First-principles data

At the PET-OMAD-S (machine-learned potential) level, a two-dimensional crystal of PtZrS2Se2 (uniaxially strained by +4.5% along a shortest lattice vector, transverse dimensions unchanged) shows an elastic strain energy of 16.05 meV atom⁻¹ and a σ2D (uniaxial, tensile positive) of 3.169 N/m.

At the LDA level, AgLaSTe (space group P2_1/c) (+1.6% isotropic strain within the (010) plane) shows an elastic strain energy of 4.095 meV atom⁻¹ and an average in-plane stress (tensile positive) of 1.651 GPa.

According to PET-OMat-S (machine-learned potential), W2Pb6O10Br3Cl (space group Amm2) (under uniaxial strain of +2% in the [001] direction, other dimensions fixed) has an elastic strain energy of 1.064 meV atom⁻¹ and a uniaxial stress (+ tensile, − compressive) of 0.810 GPa.

At the LDA level, H2CdO2 (space group P-3m1) (-2.4% biaxial strain in the (0001) plane, other dimensions held) shows an elastic strain energy of 7.443 meV atom⁻¹ and an average in-plane stress (tensile positive) of -5.861 GPa.

According to r2SCAN, chalcopyrite ZnGeAs2 (space group I-42d) (+1.5% [001] uniaxial strain) has an elastic strain energy of 1.216 meV atom⁻¹ and a uniaxial stress (+ tensile, − compressive) of 1.220 GPa.

At the PBE level, YSc4N5 (space group Immm) (-3% biaxial strain in the (001) plane) shows an elastic strain energy of 31.83 meV atom⁻¹ and an average in-plane stress (tensile positive) of -14.29 GPa.

According to PBE, BiIn (space group F-43m) (-0.8% isotropic strain within the (110) plane) has an elastic strain energy of 0.762 meV atom⁻¹ and an average in-plane stress (tensile positive) of -0.402 GPa.

According to PBEsol, In2TeS (space group Fmmm) (+1.6% isotropic strain within the (001) plane) has an elastic strain energy of 2.068 meV atom⁻¹ and an average in-plane stress (tensile positive) of 0.883 GPa.

At the rigid-ion Morse (force field) level, m-ZrO2 (+1.5% (001) biaxial strain, out-of-plane dimension fixed) shows an elastic strain energy of 10.52 meV atom⁻¹ and an average in-plane stress (tensile positive) of 9.199 GPa.

According to PET-OMat-S (machine-learned potential), NbTaK2O6 (space group R3m) (+1.5% isotropic strain within the (0001) plane) has an elastic strain energy of 4.828 meV atom⁻¹ and an average in-plane stress (tensile positive) of 3.716 GPa.

According to MACE-MPA-0 (machine-learned potential), rutile-type IrO2 (+1% isotropic strain within the (110) plane) has an elastic strain energy of 3.848 meV atom⁻¹ and an average in-plane stress (tensile positive) of 5.440 GPa.

According to PBEsol, TiSiO4 (space group P2) (-1.2% uniaxial strain along [010]) has an elastic strain energy of 0.557 meV atom⁻¹ and a uniaxial stress (+ tensile, − compressive) of -0.923 GPa.

At the PET-OMat-S+D3(BJ) (machine-learned potential) level, Ba2ZrTiO6 (space group P4/mmm) (+1.5% uniaxial strain along [001]) shows an elastic strain energy of 1.753 meV atom⁻¹ and a uniaxial stress (+ tensile, − compressive) of 2.149 GPa.

According to CHGNet 0.3.0 (machine-learned potential), thortveitite-type In2Si2O7 (+1% isotropic strain within the (001) plane) has an elastic strain energy of 1.209 meV atom⁻¹ and an average in-plane stress (tensile positive) of 1.579 GPa.

According to PET-OMat-S (machine-learned potential), NiZn2O3 (space group P-3m1) (-3% isotropic strain within the (0001) plane) has an elastic strain energy of 18.07 meV atom⁻¹ and an average in-plane stress (tensile positive) of -10.15 GPa.

According to PET-OMat-S (machine-learned potential), SnMn3 (space group P6_3/mmc) (+0.8% isotropic strain within the (0001) plane) has an elastic strain energy of 1.540 meV atom⁻¹ and an average in-plane stress (tensile positive) of 2.268 GPa.

According to PET-OMAD-S (machine-learned potential), Zn2CdO3 (space group Imm2) (+0.75% isotropic strain within the (100) plane) has an elastic strain energy of 0.880 meV atom⁻¹ and an average in-plane stress (tensile positive) of 1.404 GPa.

According to PBEsol, Cd3PbS2Se2 (space group Cm) (+2% (100) biaxial strain, out-of-plane dimension fixed) has an elastic strain energy of 5.538 meV atom⁻¹ and an average in-plane stress (tensile positive) of 1.716 GPa.

At the PBEsol level, tetragonal TiBaO3 (-1% isotropic strain within the (100) plane) shows an elastic strain energy of 2.048 meV atom⁻¹ and an average in-plane stress (tensile positive) of -2.673 GPa.

According to Tersoff (force field), Si5Ge3 (space group P-43m) (-2.4% biaxial strain in the (111) plane) has an elastic strain energy of 15.95 meV atom⁻¹ and an average in-plane stress (tensile positive) of -5.225 GPa.

At the PET-OMAD-S (machine-learned potential) level, Sn8AuSb (space group C222) (-1.5% isotropic strain within the (001) plane) shows an elastic strain energy of 2.101 meV atom⁻¹ and an average in-plane stress (tensile positive) of -0.849 GPa.

According to vdW-DF-cx, NiPS3 (space group C2/m) (+3% uniaxial strain along [100]) (remark: not the ground state; doubtful) has an elastic strain energy of 5.329 meV atom⁻¹ and a uniaxial stress (+ tensile, − compressive) of 3.349 GPa.

At the GFN1-xTB (tight binding) level, Co3NiSi8 (space group Pmmm) (+2% biaxial strain in the (001) plane) shows an elastic strain energy of 6.892 meV atom⁻¹ and an average in-plane stress (tensile positive) of 3.355 GPa.

According to CHGNet 0.3.0 (machine-learned potential), AlGa2P2Sb (space group Imm2) (-0.75% isotropic strain within the (001) plane) has an elastic strain energy of 0.452 meV atom⁻¹ and an average in-plane stress (tensile positive) of -0.392 GPa.

According to LDA, MgHgZnTe3 (space group P3m1) (-3% biaxial strain in the (0001) plane) has an elastic strain energy of 14.69 meV atom⁻¹ and an average in-plane stress (tensile positive) of -2.554 GPa.

According to PBE, zincblende GaN (space group F-43m) (+1.6% isotropic strain within the (001) plane) has an elastic strain energy of 4.523 meV atom⁻¹ and an average in-plane stress (tensile positive) of 3.718 GPa.

According to PBEsol, Al2Ga3InN6 (space group Cm) (+3% (010) biaxial strain, out-of-plane dimension fixed) has an elastic strain energy of 26.54 meV atom⁻¹ and an average in-plane stress (tensile positive) of 11.62 GPa.

At the PBEsol level, LiKTe (space group P4/nmm) (+2% (001) biaxial strain, out-of-plane dimension fixed) shows an elastic strain energy of 3.680 meV atom⁻¹ and an average in-plane stress (tensile positive) of 0.940 GPa.

According to GFN1-xTB (tight binding), a two-dimensional crystal of WSSe (isotropic in-plane strain of +1%) has an elastic strain energy of 2.453 meV atom⁻¹ and a mean in-plane stress (σxx + σyy)/2 (negative in compression) of 1.261 N/m.

At the MACE-MPA-0 (machine-learned potential) level, CaK2C2O6 (space group R-3m) (-2% isotropic strain within the (10-10) plane) shows an elastic strain energy of 3.154 meV atom⁻¹ and an average in-plane stress (tensile positive) of -1.778 GPa.

According to Tersoff (force field), Ge9Si (space group I-4m2) (+2.4% isotropic strain within the (001) plane) has an elastic strain energy of 11.81 meV atom⁻¹ and an average in-plane stress (tensile positive) of 3.412 GPa.

According to PET-OMat-S+D3(BJ) (machine-learned potential), TiZr2HfO8 (space group Cm) (+1.5% [100] uniaxial strain) has an elastic strain energy of 0.928 meV atom⁻¹ and a uniaxial stress (+ tensile, − compressive) of 1.485 GPa.